Calculated properties

With DFT-r2SCAN, we obtain for La3Ir2Ga9 intermetallic in Immm a spectral reflectance R(λ) at 450 nm of 53 %, a spectral reflectance R(λ) at 550 nm of 56 %, a spectral reflectance R(λ) at 633 nm of 57 % and a spectral reflectance R(λ) at 650 nm of 58 %.

With DFT-r2SCAN, we obtain for Mg8Pt2Ag in C2/m a spectral reflectance R(λ) at 450 nm of 79 %, a spectral reflectance R(λ) at 550 nm of 78 %, a spectral reflectance R(λ) at 633 nm of 79 % and a spectral reflectance R(λ) at 650 nm of 79 %.

With DFT-r2SCAN, we obtain for WMo7 intermetallic in R-3m a spectral reflectance R(λ) at 450 nm of 60 %, a spectral reflectance R(λ) at 550 nm of 59 %, a spectral reflectance R(λ) at 633 nm of 59 % and a spectral reflectance R(λ) at 650 nm of 59 %.

With DFT-r2SCAN, we obtain for MnNi3Zn2 intermetallic in P4/mmm a spectral reflectance R(λ) at 450 nm of 45 %, a spectral reflectance R(λ) at 550 nm of 52 %, a spectral reflectance R(λ) at 633 nm of 58 % and a spectral reflectance R(λ) at 650 nm of 59 %.

Calculations on Co3Si (cobalt silicide) in Pmmn with DFT-r2SCAN yield a spectral reflectance R(λ) at 450 nm of 59 %, a spectral reflectance R(λ) at 550 nm of 64 %, a spectral reflectance R(λ) at 633 nm of 64 % and a spectral reflectance R(λ) at 650 nm of 64 %.

With DFT-r2SCAN, we obtain for HoTl intermetallic in Pm-3m a spectral reflectance R(λ) at 450 nm of 65 %, a spectral reflectance R(λ) at 550 nm of 64 %, a spectral reflectance R(λ) at 633 nm of 62 % and a spectral reflectance R(λ) at 650 nm of 62 %.

With DFT-r2SCAN, we obtain for NbW4Mo intermetallic in C2/m a spectral reflectance R(λ) at 450 nm of 53 %, a spectral reflectance R(λ) at 550 nm of 56 %, a spectral reflectance R(λ) at 633 nm of 58 % and a spectral reflectance R(λ) at 650 nm of 59 %.

With DFT-r2SCAN, we obtain for Ti4MoSe4 (titanium molybdenum selenide) in I4/m a spectral reflectance R(λ) at 450 nm of 43 %, a spectral reflectance R(λ) at 550 nm of 52 %, a spectral reflectance R(λ) at 633 nm of 52 % and a spectral reflectance R(λ) at 650 nm of 52 %.